{"compound": "CaMn₂Si₂", "space_group": "I4/mmm", "method": "r²SCAN", "elastic stiffness constant C11 [GPa]": 147, "elastic stiffness constant C12 [GPa]": 13.1, "elastic stiffness constant C13 [GPa]": 39.5, "elastic stiffness constant C33 [GPa]": 168, "elastic stiffness constant C44 [GPa]": 61.1, "elastic stiffness constant C66 [GPa]": 49.6}
{"compound": "La₂Ag₂O₂TeSe", "space_group": "P4mm", "method": "r²SCAN", "elastic stiffness constant C11 [GPa]": 138, "elastic stiffness constant C12 [GPa]": 49.8, "elastic stiffness constant C13 [GPa]": 48.7, "elastic stiffness constant C33 [GPa]": 84.2, "elastic stiffness constant C44 [GPa]": 31.3, "elastic stiffness constant C66 [GPa]": 43.3}
{"compound": "Ca₄Mg₃Ir₂", "space_group": "C2/m", "method": "r²SCAN", "elastic stiffness constant C44 [GPa]": 26.5, "elastic stiffness constant C55 [GPa]": 10.5, "elastic stiffness constant C66 [GPa]": 33.2, "elastic stiffness constant C15 [GPa]": -3.4, "elastic stiffness constant C25 [GPa]": -5.9, "elastic stiffness constant C35 [GPa]": 3.1}
{"compound": "C₃H₅N₅O₆", "space_group": "P1̄", "method": "r²SCAN+rVV10", "elastic stiffness constant C44 [GPa]": 11.9, "elastic stiffness constant C55 [GPa]": 13.5, "elastic stiffness constant C66 [GPa]": 11.3, "elastic stiffness constant C14 [GPa]": 2.7, "elastic stiffness constant C15 [GPa]": -10.4, "elastic stiffness constant C16 [GPa]": -6.3}
{"compound": "Mg₂Pt₃Cu", "space_group": "Cmmm", "method": "r²SCAN", "elastic stiffness constant C11 [GPa]": 232, "elastic stiffness constant C12 [GPa]": 127, "elastic stiffness constant C13 [GPa]": 136, "elastic stiffness constant C22 [GPa]": 241, "elastic stiffness constant C23 [GPa]": 130, "elastic stiffness constant C33 [GPa]": 191}
{"compound": "Zr₃VFe₄", "space_group": "P4/mmm", "method": "r²SCAN", "elastic stiffness constant C11 [GPa]": 208, "elastic stiffness constant C12 [GPa]": 56.6, "elastic stiffness constant C13 [GPa]": 60.4, "elastic stiffness constant C33 [GPa]": 200, "elastic stiffness constant C44 [GPa]": 37.8, "elastic stiffness constant C66 [GPa]": 48.0}
{"compound": "Y₂Au₂GeSi", "space_group": "P3m1", "method": "r²SCAN", "elastic stiffness constant C11 [GPa]": 202, "elastic stiffness constant C12 [GPa]": 87.9, "elastic stiffness constant C13 [GPa]": 78.7, "elastic stiffness constant C33 [GPa]": 87.3, "elastic stiffness constant C44 [GPa]": 56.6, "elastic stiffness constant C14 [GPa]": 3.5}
{"compound": "La₆As₂P₃S", "space_group": "C2/m", "method": "r²SCAN+rVV10", "elastic stiffness constant C44 [GPa]": 73.8, "elastic stiffness constant C55 [GPa]": 40.1, "elastic stiffness constant C66 [GPa]": 36.0, "elastic stiffness constant C15 [GPa]": 17.3, "elastic stiffness constant C25 [GPa]": -9.4, "elastic stiffness constant C35 [GPa]": -7.9}
{"compound": "Zr₄Rh₃Au", "space_group": "Imm2", "method": "r²SCAN", "elastic stiffness constant C11 [GPa]": 168, "elastic stiffness constant C12 [GPa]": 151, "elastic stiffness constant C13 [GPa]": 121, "elastic stiffness constant C22 [GPa]": 219, "elastic stiffness constant C23 [GPa]": 153, "elastic stiffness constant C33 [GPa]": 229}
{"compound": "MnNiRhSn", "space_group": "I4̄m2", "method": "r²SCAN", "elastic stiffness constant C11 [GPa]": 235, "elastic stiffness constant C12 [GPa]": 90.3, "elastic stiffness constant C13 [GPa]": 157, "elastic stiffness constant C33 [GPa]": 207, "elastic stiffness constant C44 [GPa]": 92.7, "elastic stiffness constant C66 [GPa]": 68.9}
{"compound": "TaSeO₅", "space_group": "P1", "method": "r²SCAN", "elastic stiffness constant C44 [GPa]": 70.7, "elastic stiffness constant C55 [GPa]": 15.1, "elastic stiffness constant C66 [GPa]": 9.1, "elastic stiffness constant C14 [GPa]": -6.3, "elastic stiffness constant C15 [GPa]": -3.6, "elastic stiffness constant C16 [GPa]": 3.8}
{"compound": "AuAlTe₂", "space_group": "Ibam", "method": "r²SCAN+rVV10", "elastic stiffness constant C44 [GPa]": 17.0, "elastic stiffness constant C55 [GPa]": 16.7, "elastic stiffness constant C66 [GPa]": 18.7}
{"compound": "Ta3C2P", "space_group": "P63/mmc", "method": "r²SCAN", "elastic stiffness constant C11 [GPa]": 476, "elastic stiffness constant C12 [GPa]": 155, "elastic stiffness constant C13 [GPa]": 208, "elastic stiffness constant C33 [GPa]": 491, "elastic stiffness constant C44 [GPa]": 236}
{"compound": "Fe₂O(SO₄)₂", "space_group": "C2/m", "method": "r²SCAN+U", "elastic stiffness constant C46 [GPa]": -5.2}
{"compound": "FeRh₄Cu", "space_group": "P4/mmm", "method": "r²SCAN", "elastic stiffness constant C11 [GPa]": 383, "elastic stiffness constant C12 [GPa]": 130, "elastic stiffness constant C13 [GPa]": 190, "elastic stiffness constant C33 [GPa]": 292, "elastic stiffness constant C44 [GPa]": 141, "elastic stiffness constant C66 [GPa]": 88.6}
{"compound": "CaScSb", "space_group": "I4/mmm", "method": "r²SCAN+rVV10", "elastic stiffness constant C11 [GPa]": 93.9, "elastic stiffness constant C12 [GPa]": 33.9, "elastic stiffness constant C13 [GPa]": 30.2, "elastic stiffness constant C33 [GPa]": 108, "elastic stiffness constant C44 [GPa]": 31.5, "elastic stiffness constant C66 [GPa]": 47.9}
{"compound": "Ni₃Cu₂Zn₄", "space_group": "C2/m", "method": "r²SCAN", "elastic stiffness constant C44 [GPa]": 84.1, "elastic stiffness constant C55 [GPa]": 44.9, "elastic stiffness constant C66 [GPa]": 97.0, "elastic stiffness constant C15 [GPa]": 45.2, "elastic stiffness constant C25 [GPa]": -13.9, "elastic stiffness constant C35 [GPa]": -30.6}
{"compound": "Ca₂Ni₃AgAs₄", "space_group": "P4̄m2", "method": "r²SCAN", "elastic stiffness constant C11 [GPa]": 143, "elastic stiffness constant C12 [GPa]": 71.7, "elastic stiffness constant C13 [GPa]": 77.1, "elastic stiffness constant C33 [GPa]": 162, "elastic stiffness constant C44 [GPa]": 42.2, "elastic stiffness constant C66 [GPa]": 30.5}
{"compound": "Mn₃O₅F", "space_group": "P1̄", "method": "r²SCAN+U", "elastic stiffness constant C11 [GPa]": 313, "elastic stiffness constant C12 [GPa]": 155, "elastic stiffness constant C13 [GPa]": 146, "elastic stiffness constant C22 [GPa]": 294, "elastic stiffness constant C23 [GPa]": 134, "elastic stiffness constant C33 [GPa]": 388}
{"compound": "Ba4Rh2In3", "space_group": "C2/m", "method": "r²SCAN", "elastic stiffness constant C44 [GPa]": 22.5, "elastic stiffness constant C55 [GPa]": 11.4, "elastic stiffness constant C66 [GPa]": 14.3, "elastic stiffness constant C15 [GPa]": 0.5, "elastic stiffness constant C25 [GPa]": -4.4, "elastic stiffness constant C35 [GPa]": 1.3}
{"compound": "Rb2Hg3Sn2S8", "space_group": "P21/c", "method": "r²SCAN+rVV10", "elastic stiffness constant C44 [GPa]": 9.5, "elastic stiffness constant C55 [GPa]": 6.5, "elastic stiffness constant C66 [GPa]": 7.6, "elastic stiffness constant C15 [GPa]": 0.2, "elastic stiffness constant C25 [GPa]": -1.8, "elastic stiffness constant C35 [GPa]": -1.3}
{"compound": "SrAg₂GaSn", "space_group": "I4mm", "method": "r²SCAN", "elastic stiffness constant C11 [GPa]": 101, "elastic stiffness constant C12 [GPa]": 24.3, "elastic stiffness constant C13 [GPa]": 50.9, "elastic stiffness constant C33 [GPa]": 88.9, "elastic stiffness constant C66 [GPa]": 15.6}
{"compound": "VRu₃", "space_group": "P6₃/mmc", "method": "r²SCAN", "elastic stiffness constant C11 [GPa]": 438, "elastic stiffness constant C12 [GPa]": 220, "elastic stiffness constant C13 [GPa]": 209, "elastic stiffness constant C33 [GPa]": 487, "elastic stiffness constant C44 [GPa]": 117}
{"compound": "La₈As₃PSe₄", "space_group": "R3̄m", "method": "r²SCAN+rVV10", "elastic stiffness constant C11 [GPa]": 129, "elastic stiffness constant C12 [GPa]": 39.5, "elastic stiffness constant C13 [GPa]": 56.0, "elastic stiffness constant C33 [GPa]": 107, "elastic stiffness constant C44 [GPa]": 60.5, "elastic stiffness constant C14 [GPa]": -23.7}